DFT results

## wurtzite GaN (P6<sub>3</sub>mc), Pd atom occupying a Ga lattice site, charge 0, spin 3/2, about C3v symmetry, nucleus: Ga with 4 N at 1.94 to 1.95 Å, 3.21 Å from the atom with the most spin, mean of 3 alike
HSE06 results
quadrupole coupling eQVzz/h of ⁶⁹Ga: 3.99 MHz
field-gradient asymmetry η: 0.01
net spin on the atom (in its Voronoi cell): 0.004 electrons
net s spin on the atom (in its PAW sphere): -0.001 electrons
net p spin on the atom (in its PAW sphere): -0.001 electrons
net d spin on the atom (in its PAW sphere): 0.005 electrons

## amorphous In-Ga oxide (In:Ga = 2:1), O atom (bonded to 2 In and 1 Ga; to 3 In and 1 Ga without the defect; 3.57 Å from the defect) at an O vacancy (charge +2; the missing O was bonded to 2 In and 1 Ga; nearest metals Ga at 2.0 Å, In at 2.3 Å, In at 2.6 Å, Ga at 2.9 Å and Ga at 3.7 Å)
r2SCAN results
remark: not checked against measurements; a learned potential made the glass; without the cell's charged background, about 0.2 eV higher per unit of positive charge; with the core hole its sign may differ
initial-state O 1s binding-energy shift (relative to its element's mean in the defect-free film): -0.36 eV
initial-state O 1s binding-energy shift (relative to the same atom without the defect): -0.30 eV

## 4H-SiC (P63mc), Ga on Si's site next to S on C's site, 4H polytype, charge 0, spin 1/2, on the hexagonal site of C and the hexagonal site of Si, about C1 symmetry, nucleus: C with 4 Si at 1.84 to 1.89 Å, 1.84 Å from the atom with the most spin
r2SCAN on HSE06 geometries results
remark: may not be the lowest state of this charge; the cell is far too small for this state; sensitive to the k-mesh
net spin on the atom (in its Voronoi cell): 0.015 electrons

## C migration along the fcc Ag Σ11 (113)[1-10] symmetric tilt GB
RPBE results
remark: the same calculation in r2SCAN missed its lab check
activation energy including any defect formation (along [1-10]): 0.60 eV
activation energy including any defect formation (along [33-2]): 0.78 eV
activation energy in the easiest direction minus the bulk's: -0.11 eV
activation energy in the easiest direction minus the bulk's, plus the segregation energy: -0.29 eV

## CF<sub>3</sub>C(O)<sub>2</sub>CHC(CF<sub>3</sub>)O + O → CF<sub>3</sub>C(O)<sub>2</sub>CC(CF<sub>3</sub>)O + OH reaction with all species adsorbed on Ir(100)
RPBE//rev-vdW-DF2 results
remark: not checked against measurements
reaction energy (each species adsorbed separately): -0.24 eV

## GaAlSb2 (P-4m2), Pd on Al's site, an ordered alloy
DD-RSH-CAM results
distance from the Pd atom to its nearest neighbour, Sb (charge 0): 2.58 Å
displacement of the Pd atom from the lattice site (charge 0): 0.10 Å
distance from the Pd atom to its nearest neighbour, Sb (charge -1): 2.58 Å
displacement of the Pd atom from the lattice site (charge -1): 0.11 Å
distance from the Pd atom to its nearest neighbour, Sb (charge -2): 2.57 Å
displacement of the Pd atom from the lattice site (charge -2): 0.04 Å

## Ga at the Σ13 (510)[001] symmetric tilt grain boundary in bcc Mo, most stable site, one solute atom per 0.76 nm²
r2SCAN results
shortest Ga-Mo distance from the solute: 2.55 Å
Bader charge of the Ga solute: -0.36 e
Voronoi volume of the Ga solute: 15.8 Å³

## gas-phase abstraction from Ga(C<sub>2</sub>H<sub>5</sub>)<sub>3</sub> by CF<sub>3</sub> to form Ga(CH<sub>3</sub>CH)(C<sub>2</sub>H<sub>5</sub>)<sub>2</sub> and CHF<sub>3</sub>
ωB97M-V//ωB97X-D3(BJ) results
reaction enthalpy at 298 K: -54.0 kJ/mol
Gibbs energy of reaction at 100 °C and 1 bar: -56.3 kJ/mol
Gibbs energy of reaction at 200 °C and 1 bar: -57.0 kJ/mol
Gibbs energy of reaction at 300 °C and 1 bar: -57.7 kJ/mol
Gibbs energy of reaction at 400 °C and 1 bar: -58.4 kJ/mol